Calculated properties

We ran r2SCAN meta-GGA on TaPd$_6$Cu in P4/mmm and found that its Cu NQCC (absolute value) is 2.56 MHz and its highest-frequency Cu NQR line is 1.28 MHz. When Na2(IO3)(OH) in Pmn21 is calculated with r2SCAN meta-GGA, the electron DOS mass m$_{de}$ is 6.5 m0, the effective density of states in the conduction band at 300 K is 4.2e+20 per cm³, the energy of the next conduction band above the lowest one is 0.00 eV, the hole effective mass m$_p$* is 4.4 m0, the valence-band density-of-states effective mass is 12 m0 and the effective density of states for holes at T = 300 K is 1.1e+21 per cm³. We ran r2SCAN meta-GGA on HfCuSi$_2$ in P4/nmm and found that its ρλ product along the least favorable axis is 21.2 ×10⁻¹⁶ Ω m². When Ta4SiC2P in P-6m2 is calculated with r2SCAN meta-GGA, the ρλ product along the least favorable axis is 18.6 ×10⁻¹⁶ Ω m². When GdAu$_2$ in I4/mmm is calculated with r2SCAN meta-GGA, the ω$_p$ is 4.60 eV, the RMS Fermi velocity is 6.53 ×10⁵ m/s, the resistivity–mean free path product (ρλ) is 16.3 ×10⁻¹⁶ Ω m², the minimum plasma frequency is 4.42 eV, the maximum plasma frequency is 4.95 eV and the resistivity × MFP along the best axis is 13.7 ×10⁻¹⁶ Ω m². When Tl3BiCl6 in P42/m is calculated with r²SCAN+rVV10, the Tl 6s PDOS per atom integrated over occupied states is 1.9, the mean energy of the filled thallium 6s states measured from the valence band edge is -3.16 eV, the Tl 6p PDOS per atom integrated over occupied states is 0.7, the Bi 6s PDOS per atom integrated over occupied states is 2.0, the mean energy of the filled bismuth 6s states measured from the valence band edge is -8.97 eV and the Bi 6p PDOS per atom integrated over occupied states is 1.8. When Sc4GaCBi in Cmcm is calculated with r2SCAN meta-GGA, the mean Bader charge on scandium atoms is 1.54 e, the mean Bader charge on gallium atoms is -2.07 e, the mean Bader charge on carbon atoms is -2.28 e and the mean Bader charge on bismuth atoms is -1.80 e. When Mn$_2$TaGa in P4/mmm is calculated with r2SCAN meta-GGA, the CIELAB lightness L* is 76, the a* coordinate in CIELAB color space is 0.00, the b* value is -2 and the C*$_{ab}$ is 2. We ran r2SCAN meta-GGA on Nb$_5$Pt$_3$ in Cmmm and found that its ω$_p$ is 4.27 eV, its RMS Fermi velocity is 4.13 ×10⁵ m/s, its resistivity–mean free path product (ρλ) is 12.1 ×10⁻¹⁶ Ω m², its minimum plasma frequency is 3.44 eV, its maximum plasma frequency is 4.72 eV and its resistivity × MFP along the best axis is 10.5 ×10⁻¹⁶ Ω m². We ran r2SCAN meta-GGA on Pd2SnBi in Pmmn and found that its reflectivity at 450 nm is 60 %, its reflectivity at 550 nm is 68 %, its reflectivity at 633 nm is 73 % and its reflectivity at 650 nm is 74 %. We ran r²SCAN+rVV10 on C$_{11}$H$_{11}$NO$_4$ in P2$_1$ and found that its C 2p PDOS per atom integrated over occupied states is 2.6, its mean energy of the filled carbon 2p states measured from the valence band edge is -4.52 eV, its H 1s PDOS per atom integrated over occupied states is 0.7, its mean energy of the filled hydrogen 1s states measured from the valence band edge is -5.36 eV, its O 2p PDOS per atom integrated over occupied states is 4.6 and its mean energy of the filled oxygen 2p states measured from the valence band edge is -3.99 eV. When Pa$_2$O$_3$Br$_4$ in C2/m is calculated with r²SCAN+rVV10 shifted to the HSE06 gap, the long-wavelength index of refraction is 2.23, the high-frequency dielectric constant ε$_∞$ is 4.95, the index of refraction at 589 nm is 2.35, the Δn(λ → ∞) is 0.128, the birefringence at 589 nm is 0.187 and the Abbe number is 12. When V$_3$Mn$_3$Si$_2$ in R32 is calculated with r2SCAN meta-GGA, the mean Bader charge on vanadium atoms is 0.77 e, the mean Bader charge on manganese atoms is -0.09 e and the mean Bader charge on silicon atoms is -1.01 e. We ran r2SCAN meta-GGA on Ba4CaB3N6 in Im-3m and found that its EFG asymmetry parameter η at the B site is 0.00, its B NQCC (absolute value) is 3.20 MHz, its highest-frequency B NQR line is 1.60 MHz, its electric field gradient (EFG) V$_{zz}$ at nitrogen nuclei is 0.16 ×10²¹ V/m², its EFG asymmetry parameter η at the N site is 0.00 and its N NQCC (absolute value) is 0.078 MHz. When Hf$_2$Rh$_2$BiSb in Pm is calculated with r2SCAN meta-GGA, the electron DOS mass m$_{de}$ is 3.8 m0, the effective density of states in the conduction band at 300 K is 1.9e+20 per cm³, the energy of the next conduction band above the lowest one is 0.00 eV, the hole effective mass m$_p$* is 0.48 m0, the valence-band density-of-states effective mass is 1.4 m0 and the effective density of states for holes at T = 300 K is 4e+19 per cm³. When K$_2$TcBr$_4$Cl$_2$ in C2/m is calculated with r²SCAN+rVV10 shifted to the HSE06 gap, the absorption threshold for vertical transitions at α = 1 μm⁻¹ is 2.98 eV, the calculated absorption onset energy minus bandgap is 0.21 eV, the absorption threshold for vertical transitions at α = 10 μm⁻¹ is 3.04 eV, the direct absorption coefficient at 589 nm is 0.00 per μm and the ideal solar cell efficiency η (thickness L = 0.5 μm, direct absorption) is 4.9 %. We ran r2SCAN meta-GGA on RhCu$_5$Au$_2$ in I4/mmm and found that its bulk modulus K is 171 GPa. We ran r2SCAN meta-GGA on La7Ag3 in P63mc and found that its E$_f$ is -0.16 eV per atom. We ran r²SCAN+U on Cs2UBr4F2 in C2/m, monoclinic and found that its Br 4p PDOS per atom integrated over occupied states is 5.5, its mean energy of the filled bromine 4p states measured from the valence band edge is -2.01 eV, its F 2p PDOS per atom integrated over occupied states is 5.4 and its mean energy of the filled fluorine 2p states measured from the valence band edge is -4.94 eV. When SrZrBr$_6$ in C2/m is calculated with r²SCAN+rVV10 shifted to the HSE06 gap, the absorption threshold for vertical transitions at α = 1 μm⁻¹ is 3.86 eV, the calculated absorption onset energy minus bandgap is 0.20 eV, the absorption threshold for vertical transitions at α = 10 μm⁻¹ is 4.02 eV, the direct absorption coefficient at 589 nm is 0.00 per μm and the ideal solar cell efficiency η (thickness L = 0.5 μm, direct absorption) is 0.2 %. We ran r2SCAN meta-GGA on BaPt$_2$Si$_4$ in I4/mmm and found that its mean Bader charge on barium atoms is 1.39 e, its mean Bader charge on platinum atoms is -1.80 e and its mean Bader charge on silicon atoms is 0.55 e. We ran r2SCAN meta-GGA on YNiC$_2$ in Amm2 and found that its reflectivity at 450 nm is 32 %, its reflectivity at 550 nm is 37 %, its reflectivity at 633 nm is 44 % and its reflectivity at 650 nm is 44 %. When Sr$_2$Pd$_4$SnAs$_3$ in P$\bar{4}$m2 is calculated with r2SCAN meta-GGA, the minimum palladium–arsenic bond distance d$_{min}$ is 2.49 Å, the minimum palladium–tin bond distance d$_{min}$ is 2.66 Å and the minimum strontium–arsenic bond distance d$_{min}$ is 3.34 Å. When Pd$_3$Cu$_2$Al in Cmmm is calculated with r2SCAN meta-GGA, the ρλ product along the least favorable axis is 17.0 ×10⁻¹⁶ Ω m².